Computed values

DFT-PBEsol gives B33 ZrNi a DOS within ~0.2 eV of E_F of 0.704 states/eV per atom and an average Fermi velocity of 3.106 10⁵ m/s. DFT-PBEsol gives the (0001) surface of C40 NbSi2 (P6222) (10.9 Å film) a DOS within ~0.2 eV of E_F of 0.771 states/eV per atom. DFT-PBE gives the (110) surface of WMo (P4/mmm) (6.7 Å film) a DOS within ~0.2 eV of E_F of 1.039 states/eV per atom. DFT-PBEsol gives the Heusler LiPd2Ga(110) surface (thickness t = 4.2 Å) a DOS within ~0.2 eV of E_F of 0.367 states/eV per atom. DFT-PBEsol predicts that V2TaMoC4 (C2/m, No. 12) has a DOS within ~0.2 eV of E_F of 0.454 states/eV per atom, a shear modulus (VRH average) of 208.6 GPa, an E_VRH of 516.9 GPa, a Poisson's ratio (Voigt–Reuss–Hill average) of 0.239, a longitudinal wave velocity of the polycrystalline aggregate of 8.154 km s⁻¹ and a v_t (polycrystal) of 4.775 km s⁻¹. DFT-PBE gives the (111) surface of α′-Ag3In (Pm-3m) (7.3 Å film) (remark: doubtful) a DOS within ~0.2 eV of E_F of 0.544 states/eV per atom. SCAN predicts that the D022-TiGa3(100) surface (I4/mmm, No. 139) (thickness t = 3.8 Å) has a DOS within ~0.2 eV of E_F of 0.782 states/eV per atom. DFT-PBE predicts that the WGeSi(001) surface (C2/m, No. 12) (thickness t = 6.1 Å) has a DOS within ~0.2 eV of E_F of 0.655 states/eV per atom. DFT-PBE gives face-centered cubic lanthanum a DOS within ~0.2 eV of E_F of 1.940 states/eV per atom and an average Fermi velocity of 4.104 10⁵ m/s. DFT-PBEsol gives the TiAu2(110) surface (I4/mmm, No. 139) (thickness t = 4.8 Å) (remark: doubtful) a DOS within ~0.2 eV of E_F of 0.870 states/eV per atom. revPBE predicts that the (110) surface of AgPb (Pm-3m) (7.8 Å film) has a DOS within ~0.2 eV of E_F of 0.488 states/eV per atom. DFT (LDA) predicts that a (101) film of Ta2Si (ditantalum silicide) (thickness ≈ 10 Å) has a DOS within ~0.2 eV of E_F of 0.823 states/eV per atom. DFT-r2SCAN gives the TiVGe2Si2(110) surface (F222, No. 22) (thickness t = 6.3 Å) a DOS within ~0.2 eV of E_F of 0.552 states/eV per atom. DFT (LDA) predicts that a (100) film of Pt2Ni3 (approximately 8 Å thick, {211} in cubic notation) has a DOS within ~0.2 eV of E_F of 1.686 states/eV per atom, a spin polarization P close to the Fermi level of -60.85 % and a highest spin moment of any atom of 0.803 μB. DFT (LDA) gives the (010) surface of ZrTi3N4 (C2/m) (4.6 Å film) a DOS within ~0.2 eV of E_F of 0.547 states/eV per atom. WC predicts that the FeCo2Si6(10-10) surface (P-3m1, No. 164) (thickness t = 13.0 Å) (remark: doubtful) has a DOS within ~0.2 eV of E_F of 0.598 states/eV per atom.